The band of the Si-O stretch of OH bonded to Si (mixed with the Si-O stretch of O bonded to Hf and Si; motion of the slab's own bonds; 2 modes per cell) at the reacting site after the step O-H* + O-Hf(C5H5)(NMe2)2* → (O)2Hf(C5H5)(NMe2)* + HNMe2 (earlier: HfCp(NMe2)3 binds at O-H and loses NMe2 as HNMe2) on amorphous SiO2 with 4.1 OH per nm² (1.5 nm² cell) was studied in PBEsol (remark: not checked against measurements; one small patch, and a learned potential made the glass; the product may have lower forms), where its IR intensity per cell with the field normal to the surface equals 5.8 km/mol.
Within RPBE//r2SCAN+rVV10, the reaction HfCpCl3 → C5H4Cl3Hf* + H* (by C-H scission; HfCpCl3 = trichloro(cyclopentadienyl)hafnium) on pristine W(110) (1.13 nm² cell) (remark: not checked against measurements) is found to have an energy change of reaction from isolated reactants to adsorbed products of -1.06 eV.
SiMeCl3 adsorbed on Si(100)-(2×1), with one H on each dimer atom (coverage 0.85 per nm², intact) was studied in r2SCAN+rVV10, where its q_ads (Bader, net) equals -0.01 e and its vacuum-level change caused by the adsorbate equals -0.31 eV.
HBr on Ge(100)(2×1) with a single OH and a single H on each dimer, the OH groups aligned on one side of the row (coverage 0.78 per nm², reacted: split into Br (unbound) and H (on O), 1 Br-H bond opened) was studied in r2SCAN+rVV10 (remark: not checked against measurements; other products may be lower), where its reactive adsorption energy relative to the gas-phase molecule (negative = exothermic) equals -0.95 eV.
Within RPBE//r2SCAN+rVV10, the etch step (*N)2(*NH)Si(NH2) + HF(g) → (*N)2(*NH)SiF + NH3(g) (HF replacing NH2, with a neighbouring group of the surface as the proton's relay) on amorphous Si3N4 with 4.3 NH2 and 4.3 NH per nm² (at the Si that starts bonded to N at 1.71, N at 1.71, N at 1.81 and N at 1.85 Å, whose 1.71 Å bond breaks, 1.16 nm² cell) (remark: not checked against measurements; its edge-sharing tetrahedra may be unusually reactive; one patch of a glass that a learned potential made; one site of one small amorphous model; other bonds change too; the surface is metastable, as it has a lower form) is found to have a ΣE(isolated products) − ΣE(isolated reactants) of -1.08 eV, a reaction energy before product desorption (relative to isolated reactants) of -1.05 eV and an E_des of the gaseous product of -0.03 eV.
An F atom (bonded to W, and to Mo of the surface; one of 3 alike) of intact adsorbed WF6 on bare Mo(110) surface (coverage 0.89 per nm²) was studied in PBEsol ΔSCF on r2SCAN+rVV10 geometries (remark: its lab check passed, but had no case like this; partly dissociated, with a bond stretched by over 18%; at best metastable, as a reacted form is lower), where its F 1s core-level binding energy relative to E_F (calibrated against one experimental peak) equals 684.84 eV.
Within HSE06 on r2SCAN geometries, an In atom (neighbours O at 2.13, 2.13, 2.16 and 2.20 Å; nearest metal Zn at 2.82 Å; 3.67 Å from the defect) with the most spin in its sphere at an O vacancy holding one H (charge 0; as H on metal; the missing O was bonded to 1 In, 2 Ga and 1 Zn; nearest metals Ga at 1.8 Å, In at 2.5 Å, Ga at 2.6 Å, Zn at 2.6 Å and Zn at 3.3 Å) in low-density a-InGaZnO4 (ρ = 5.53 g/cm³) (remark: a learned potential made the glass; it may ionize in a larger cell; this form is never the stable one in HSE06) is found to have a s-orbital spin population in the atom's PAW sphere of 0.173 electrons, an on-site p spin magnetisation within the PAW radius of 0.099 electrons and an on-site d spin population (PAW sphere) of 0.005 electrons.
an N vacancy near the interface of SiO2 on Si3N4 (1.8 Å into the amorphous Si3N4 from interface 1, at a site bonded to 3 Si) was studied in TASK (remark: one site in one model; shallow levels aren't counted; the defect moves or rebonds away from this site), where its q(E_F = E_VBM), a-Si3N4 equals 1 e and its stable charge state with the Fermi level at the conduction band minimum of a-Si3N4 equals -1 e.
The reaction O-H* + Mo(NMe2)4 → O-Mo(NMe2)3* + HNMe2 (Mo(NMe2)4 = tetrakis(dimethylamido)molybdenum) on hydroxylated monoclinic ZrO2 (-111) surface with a bridging OH density of 4.5 nm⁻² (1.33 nm² cell, gas at 10 Pa) was studied in transition-state theory on r2SCAN+rVV10 (remark: this method missed its lab check on sticking probabilities; a lower path may exist; its electronic state is in doubt), where its log10 γ (γ = reaction probability per collision) at 250 °C equals -1.1.
N_O in hafnium zirconate (HfZrO4) [P21, monoclinic] (an ordered alloy, on the 2a site with 2 Zr + 1 Hf + 1 O neighbours at a mean 2.21 Å) was studied in r2SCAN, where its unpaired electron count at charge -1 equals 0.0, its local magnetic moment on the N atom in charge state +4, within its PAW sphere equals 0.38 μB, its local magnetic moment on the N atom in charge state +2, within its PAW sphere equals 0.52 μB and its local magnetic moment on the N atom in charge state 0, within its PAW sphere equals 0.54 μB.
Within r2SCAN, N on O's site next to Ti on Hf's site in HfO2 [Pca21] (in its lowest form at each charge) (remark: not checked against measurements) is found to have a lowest principal value of the defect elastic dipole, q = -1, Fermi energy at the valence-band maximum (expansion positive) of -4.0 eV, a middle eigenvalue of the elastic dipole tensor, charge state -1, E_F at the valence band maximum (positive for lattice expansion) of -2.5 eV and an elastic dipole tensor, max. principal value (q = -1, E_F at VBM, > 0 for expansion) of 1.5 eV.
gaseous ICl⁺ (doublet, cation of: iodine monochloride) was studied in ωB97X-D3(BJ), where its I–Cl separation equals 2.213 Å.
MoO2Cl2 adsorbed on a full inhibitor layer of butanethiol (bound by BuSH → C4H9S* + H*; 5.1 per nm²) on clean (001) surface of C54-type TiSi2 (1.57 nm² cell) was studied in r2SCAN+rVV10 (remark: the slab has a lower form), where its shortest Mo–H distance between the molecule and an inhibitor (Mo in the molecule, H in the inhibitor) equals 3.03 Å, its height of the precursor Mo atom above the topmost heavy atom of the undisturbed layer equals 1.2 Å and its Bader charge of the adsorbate equals -0.38 e.
The reaction Ru(chd)(CO)3 → Ru(chd)(CO)2* + CO* (Ru(chd)(CO)3 = tricarbonyl(1,3-cyclohexadiene)ruthenium) at a full inhibitor layer of bis(dimethylamino)dimethylsilane (bound by SiMe2(NMe2)2 → SiC6H17N2* + ½ H2; 1.9 per nm²) on pristine Ru(0001) (1.57 nm² cell, gas at 10 Pa) was studied in transition-state theory on rev-vdW-DF2//r2SCAN+rVV10 (remark: not checked against measurements; from a constrained structure, not a true saddle; the inhibitors move aside, over an unknown barrier; the rate leaves out the wait in a deeper state, so may be far too fast; the top may be a constrained point on the way into the layer; with estimated vibrations), where its Arrhenius activation energy of the surface reaction starting from the adsorbed state at 250 °C equals 1.12 eV, its log10 k_fwd (k_fwd in s⁻¹, adsorbed reactant) at 250 °C equals 1.3, its log10 of the backward rate constant (s⁻¹) at 250 °C equals -15.6 and its log10 γ (γ = reaction probability per collision) at 250 °C equals -13.2.
Within CCSD(T)//ωB97X-D3(BJ), electron ionization of gaseous MgBr(OH) with neutral loss of MgBr to leave OH⁺ and 2 free electrons (remark: not checked against measurements) is found to have a thermodynamic threshold (T = 0 K) of 17.63 eV.
Within rev-vdW-DF2, SiH3SiH2 adsorbed on the (010) surface of ScSi with mixed Sc/Si termination (lattice parameters c < a < b) is found to have a shortest Si–Sc bond length between adsorbate and surface of 2.83 Å, a shortest H–Sc bond length between adsorbate and surface of 2.10 Å, a max. Si-H bond length (adsorbate) of 1.57 Å and a silicon–silicon bond length in the adsorbate of 2.36 Å.